DFT results

compound  symmetry  case  theory  remark  result
ZnMn3O7  R-3  -1% biaxial strain in the (0001) plane  MACE-MPA-0 (machine-learned potential)  -  V/N 11.3 Å^3/atom
ordered Hf₀.₅Zr₀.₅Se₂  R-3m  -  DFT-PBEsol  -  lattice constant a 4.954 Å; c-axis lattice parameter 17.85 Å; density 7.690 g cm⁻³; average nearest-neighbor distance ⟨dNN⟩ 2.661 Å; smallest first-neighbour distance of hafnium 2.641 Å; longest Hf bond length in the first coordination shell 2.875 Å
N4 Nb1 Ti1 V2  P3m1  -3% isotropic strain within the (0001) plane  WC  -  electronic DOS in a window of about ±0.2 eV centered on the Fermi energy 0.467 states/eV per atom
InAlO3  -  sheet  DFT-HSE06  doubtful  ionisation energy 9.11 eV
PtCuAsS2  Cmc21  +2.4% uniaxial strain along [010]  optB88-vdW  doubtful  electronic DOS in a window of about ±0.2 eV centered on the Fermi energy 0.102 states/eV per atom
Fe3Au3O8  R32  -2% biaxial strain in the (0001) plane  DFT-PBE  -  lattice strain perpendicular to the (0001) planes 2.656 %
ordered W₀.₅Mo₀.₅  Cmme  -  DFT-r2SCAN  -  lattice constant a 3.160 Å; cell length b 4.480 Å; c-axis lattice parameter 8.949 Å; density 14.67 g cm⁻³; average nearest-neighbor distance ⟨dNN⟩ 2.736 Å; smallest first-neighbour distance of molybdenum 2.732 Å
Ga1 Ge2 Sb1 Te5  P3m1  ordered, space group P3m1, 30% unlike pairs  PET-OMat-S (machine-learned potential)  doubtful: it includes the strain energy of another functional's geometry  formation energy -0.13 eV atom⁻¹
CuPt-type GaAs₀.₅Sb₀.₅  -  uniaxial [0001] strain of -3%  DFT-r2SCAN  -  average lateral strain 0.629 %
S1 Se1 Sn1  C2/m  uniaxial [010] strain of -0.75%  PET-OMat-S+D3(BJ) (machine-learned potential)  -  V/N 24.2 Å^3/atom
wurtzite aluminum nitride  -  +1.2% shear, axes [0001] and [11-20]  PW91  -  average electron effective mass 0.30 mₑ
La2 Ni1 O6 Ti1  P4/mmm  -  RPBE  doubtful: it includes the strain energy of another functional's geometry  formation energy -2.61 eV atom⁻¹
Ga2 Mo1 Sc1  Pmm2  -1% isotropic strain within the (001) plane  DFT-PBEsol  -  lattice constant a 2.829 Å; cell length b 4.447 Å; c-axis lattice parameter 5.270 Å; density 7.021 g cm⁻³; average nearest-neighbor distance ⟨dNN⟩ 2.752 Å; smallest first-neighbour distance of gallium 2.704 Å
Br1 Cl2 La1  Pm  [100] axis strained by +3%, remaining dimensions unchanged  DFT-PBEsol  -  average nearest-neighbor distance ⟨dNN⟩ 2.959 Å; smallest first-neighbour distance of lanthanum 2.910 Å; longest La bond length in the first coordination shell 3.125 Å
Ag1 Cl2 Cu1  P-4m2  -  DFT-PBEsol  -  V/N 21.6 Å^3/atom
Ba2 O6 Ta1 Ti1  P4/mmm  +1% isotropic strain within the (100) plane  DFT-PBEsol  -  electronic DOS in a window of about ±0.2 eV centered on the Fermi energy 0.240 states/eV per atom